1. monoclinic Li4VO4F (space group P2_1), carriers: both: HSE06 minimum eigenvalue of the electron effective mass tensor at the HSE06 level 10.48 mₑ, assured m*_DOS,e (HSE06) 11.93 mₑ, HSE06 Fermi surface complexity factor for electrons 1.8, assured electron complexity factor (HSE06) 1.8, smallest HSE06-calculated vertical energy difference between the electron band and the next band near the CB edge 0.00 eV, smallest vertical energy difference, up to 5 eV, between the electron band and the next band near the conduction band edge in HSE06 0.00 eV
2. SrTa2O6 (space group Pnma): an optimally tuned hybrid (PBE-based, with a spin-orbit correction) min. direct gap minus E_g (optimally tuned hybrid DFT) 0.00 eV
3. rhombohedral HfZr3C2(10-11) (space group R-3m): r2SCAN γ_surf 2.31 J/m^2
4. 2H-BaNiO3 (space group P63/mmc): BSE on r2SCAN linear dichroism in O K-edge XAS 2.75 Mb, energy of the first O K-edge peak below the conduction band minimum (BSE) 1.8 eV